DFT results

According to r2SCAN, F on O's site next to a vacancy of O in monoclinic HfO2 (P21/c) (charge +1, on the O site with 4 Hf at 2.14 to 2.25 Å and the O site with 3 Hf at 2.04 to 2.14 Å, atom: Hf with 5 O at 2.04 to 2.19 Å and 1 F at 2.15 Å, 2.1 Å from the defect) has a Bader charge of Hf (ground state) of 2.30 e and a change in the Bader charge of Hf (from the perfect crystal) of -0.35 e.